- GeSnS3Te (P3m1): SCAN+rVV10 electronic density of states near the Fermi level (within about 0.2 eV) 0.325 states/eV per atom
- TmBi2O4Br (P4/mmm), (001)-plane biaxial strain: -1.5%: PBEsol+U (remark: doubtful: the run may have ended in a false, metastable or unconverged electronic or spin state) electronic density of states near the Fermi level (within about 0.2 eV) 0.596 states/eV per atom, spin polarization near the Fermi level -92.00 %, maximum site-projected spin moment 1.823 μ_B
- CoMoF6 (R-3): r²SCAN (remark: not the ground state) electronic density of states near the Fermi level (within about 0.2 eV) 0.744 states/eV per atom, spin polarization near the Fermi level -80.42 %, maximum site-projected spin moment 2.721 μ_B
- BaRhZn2 (R3m): SCAN electronic density of states near the Fermi level (within about 0.2 eV) 0.477 states/eV per atom, avg. Fermi velocity vF 4.335 10⁵ m/s
- Ca2Sb (P4/nmm), at the lattice parameters of Y2Sb: vdW-DF-cx electronic density of states near the Fermi level (within about 0.2 eV) 1.115 states/eV per atom
- Nb2CrMn (Fm-3m), at the lattice parameters of Nb2CrRu: GGA-PBEsol electronic density of states near the Fermi level (within about 0.2 eV) 0.825 states/eV per atom, maximum site-projected spin moment 0.002 μ_B
- Y2Lu2O (P4/mmm): r²SCAN electronic density of states near the Fermi level (within about 0.2 eV) 1.099 states/eV per atom, free-carrier plasma energy averaged over all directions 3.464 eV, ħω_p,ab 3.448 eV, ħω_p,c 3.496 eV, direction-averaged ρλ 14.10 10⁻¹⁶ Ω m², basal-plane ρλ 14.64 10⁻¹⁶ Ω m²
- indium(II) sulfide (InS) (Fm-3m): optB88-vdW electronic density of states near the Fermi level (within about 0.2 eV) 0.514 states/eV per atom, avg. Fermi velocity vF 7.410 10⁵ m/s, E − E(R-3m) 61.90 meV per atom
- ScNi2Si2 (I4/mmm): GGA-PBEsol electronic density of states near the Fermi level (within about 0.2 eV) 0.723 states/eV per atom, free-carrier plasma energy averaged over all directions 5.047 eV, ħω_p,ab 4.399 eV, ħω_p,c 6.140 eV, direction-averaged ρλ 8.962 10⁻¹⁶ Ω m², basal-plane ρλ 11.15 10⁻¹⁶ Ω m²
- SrPtSn2Si (I4mm): PBEsol+U+SOC electronic density of states near the Fermi level (within about 0.2 eV) 0.267 states/eV per atom
- W3TiN4 (Pm): AM05 electronic density of states near the Fermi level (within about 0.2 eV) 0.209 states/eV per atom
- YV2Ga2 (I4/mmm): WC electronic density of states near the Fermi level (within about 0.2 eV) 0.996 states/eV per atom